Within ωB97M-V/C-PCM//B3LYP-D4, the oxidation of the Si–H bond in the silicon cluster model Si(SiH₃)₃–H by aqueous HOCl (extra explicit H2O: 3, etchant: 1 mol/L, mechanism: one-step oxidation) (remark: this method missed its lab check) is found to have a Gibbs energy of the transition state relative to the separated reactants (Si-O forms, H-O forms, Si-H breaks, O-Cl breaks and H transfer, 25 °C) of 154.9 kJ/mol. Within LC-ωPBE-D3(BJ)/SMD//B3LYP-D4, the aqueous oxidation of the Si-H bond of SiH(SiH3)2-H (a cluster model of silicon) by HOCl (3 further explicit waters, etchant at 1 mol/L, one-step oxidation) (remark: this method missed its lab check) is found to have a Gibbs energy of the transition state relative to the separated reactants (Si-O forms, H-O forms, Si-H breaks, O-Cl breaks and H transfer, 25 °C) of 161.8 kJ/mol. Within r2SCAN-D4/SMD//B3LYP-D4, the aqueous oxidation of the Ge-Ge bond of GeH2(GeH3)-GeH3 (a cluster model of germanium) by H2O2 with HF (3 further explicit waters, etchant at 1 mol/L, its parts already together, one-step oxidation) (remark: this method missed its lab check) is found to have a Gibbs energy of the transition state relative to the separated reactants (2 Ge-O bonds form, Ge-Ge breaks, O-O breaks and 2 H transfers, 25 °C) of 101.0 kJ/mol. Within ωB97M-V/SMD//B3LYP-D4, the aqueous oxidation of the Si-H bond of SiH(GeH3)2-H (a cluster model of SiGe) by peracetic acid (3 further explicit waters, etchant at 1 mol/L, one-step oxidation) (remark: this method missed its lab check) is found to have a Gibbs energy of the transition state relative to the separated reactants (Si-O forms, H-O forms, Si-H breaks, O-O breaks and H transfer, 25 °C) of 143.0 kJ/mol. Within DLPNO-CCSD(T)/CBS//B3LYP-D4 plus ωB97M-V/SMD solvation, the aqueous cleavage of the Si-Cl bond of Si(SiH3)3-Cl (a cluster model of silicon after a halogen's etch) by OH⁻ (1 further explicit water, etchant at 1 mol/L, direct path with no adduct) (remark: this method missed its lab check; no saddle was found, so a constrained structure stands in for it; with so few waters the separated reactants lie too high, so the etchant seems too reactive) is found to have a Gibbs energy of the transition state relative to the separated reactants (Si-O forms, Si-Cl breaks and H transfer, 25 °C) of 32.9 kJ/mol. Within ωB97M-V/C-PCM//B3LYP-D4, the SiH₂(SiH₃)-H + H₂O₂ + HCl reaction in water oxidizing the Si-H bond (silicon cluster model) (one-step oxidation mechanism, with 3 additional explicit waters, etchant as a preformed complex at 1 M) (remark: this method missed its lab check; probably too high, as this functional overestimates saddles with a long O-O bond) is found to have a Gibbs energy of the transition state relative to the separated reactants (Si-O forms, H-O forms, Si-H breaks, O-O breaks and H transfer, 25 °C) of 143.4 kJ/mol.